Simulation summary

Q: What does vdW-DF3-opt1 give for NbPtGa (F-43m, no. 216)?
A: The Hill-averaged shear modulus G<sub>H</sub> is 67.73 GPa, the Young's modulus (Voigt–Reuss–Hill average) is 180.4 GPa, the second-order elastic constant C<sub>11</sub> is 240.2 GPa, the second-order elastic constant C<sub>12</sub> is 147.6 GPa and the second-order elastic constant C<sub>44</sub> is 87.41 GPa.

Task: estimate the MACE-MPA-0 (machine-learned potential) result for Sr<sub>2</sub>Zn<sub>3</sub> (Immm, no. 71).
Answer: Hill-averaged shear modulus G<sub>H</sub> 14.59 GPa, Young's modulus (Voigt–Reuss–Hill average) 37.27 GPa, ν<sub>VRH</sub> 0.277, aggregate compressional wave velocity V<sub>P</sub> 3.219 km s⁻¹, aggregate shear-wave velocity V<sub>S</sub> 1.787 km s⁻¹ and Debye temperature from elastic constants 197.5 K

Task: estimate the PET-OMat-S (machine-learned potential) result for La<sub>2</sub>AuCu (P4/mmm, no. 123).
Answer: Hill-averaged shear modulus G<sub>H</sub> 20.18 GPa, Young's modulus (Voigt–Reuss–Hill average) 54.24 GPa, second-order elastic constant C<sub>11</sub> 93.02 GPa, second-order elastic constant C<sub>12</sub> 40.50 GPa, second-order elastic constant C<sub>13</sub> 41.60 GPa and second-order elastic constant C<sub>33</sub> 87.42 GPa

Task: estimate the PET-OMAD-S+D3(BJ) (machine-learned potential) result for SrZnSi<sub>2</sub>N<sub>4</sub> (I-4, no. 82).
Answer: Hill-averaged shear modulus G<sub>H</sub> 63.51 GPa, Young's modulus (Voigt–Reuss–Hill average) 166.9 GPa, second-order elastic constant C<sub>11</sub> 310.3 GPa, second-order elastic constant C<sub>12</sub> 95.66 GPa, second-order elastic constant C<sub>13</sub> 132.2 GPa and second-order elastic constant C<sub>33</sub> 135.7 GPa